Calculated properties

formula & space group & case & functional & remark & result \\
\hline
Sr$_2$MnSbO$_6$ & I4/m & - & Boltzmann equation in r²SCAN & without scattering by spins & ratio of the best direction's lattice thermal conductivity to the worst's at 300 K by the Boltzmann equation in r2SCAN 1.22; lattice thermal conductivity in its worst direction at 300 K by the Boltzmann equation in r2SCAN 3.84 W/(m K); mean lattice thermal conductivity in r2SCAN at 300 K 4.4 W/(m K) \\
Ba$_4$SnSb (barium tin antimonide) & I4$_1$/amd & - & r²SCAN+rVV10 & - & energy of formation -0.9 eV/atom \\
ScHfTi6N8 & Fm-3m & - & r²SCAN & - & shear modulus 190 GPa; Young's modulus 463 GPa \\
Mg$_2$InGe$_2$ (magnesium indium germanide) & P4/mbm & - & r²SCAN & - & calculated band gap 0.0 eV \\
Ca$_3$Ni$_4$Si$_4$ (calcium nickel silicide) & Immm & - & r²SCAN & - & energy of formation -0.6 eV/atom \\
Cu$_2$Al$_3$ intermetallic & P$\bar{3}$m1 & spin-orbit: if heavy & r²SCAN & - & resistivity at 300 K of a square wire 8 nm wide in r2SCAN, with any correction for spin-orbit coupling 24.0 μΩ cm \\
ε-Ag$_2$V$_4$O$_{11}$ & - & gap: HSE06, wavelength: 589, thickness: 500 & an independent-particle absorption spectrum (r²SCAN+D4, shifted to HSE06's gap) & - & calculated height of the onset of absorption above the band gap 0.21 eV; refractive index at 589 nm 2.80; birefringence at 589 nm 0.087 \\
Li$_2$Zn$_3$Ti$_6$O$_{16}$ (lithium zinc titanium oxide) & P2$_1$ & (10$\bar{1}$) face & r²SCAN & - & ionization energy 7.2 eV \\
Ba$_2$HfO$_4$ (barium hafnium oxide) & I4/mmm & - & HSE & - & calculated least direct gap 5.05 eV \\
LaCuAl6 & P4/mmm & (001) surface & r²SCAN & - & work function 3.3 eV \\
RaSr2O3 & P-3m1 & - & r²SCAN & - & calculated band gap 3.1 eV \\
Si & - & - & HSE & - & net moment 0.0 μB/atom \\
Cr$_4$SiS$_8$ & F$\bar{4}$3m & - & HSE & - & calculated band gap 1.8 eV \\
Ni3InGe2 & P6/mmm & - & r²SCAN & - & energy of formation -0.3 eV/atom \\
Cu$_4$TiSe$_4$ (copper titanium selenide) & P$\bar{4}$3m & - & r²SCAN & - & volume 20 Å³/atom \\
CoHf2N2 & I4/mmm & - & r²SCAN, for the best-conducting or the mean polarisation & above a zero of ε1 at 1.30 eV that is too damped to count & energy of the lowest plasmon for the best-conducting or the mean polarisation 18.97 eV \\